Computed values

- (1 1 0)-oriented Al2 Cu1 Mg1 Pd2 Y3 surface (No. 38), 7.5 Å thick layer: DFT (PBEsol) E_surf 1.49 J/m2
- C1 F2 Sc2 (No. 164), 2D slab, N = 2 layers: HSE06+D3 calculated Eg^dir 2.409 eV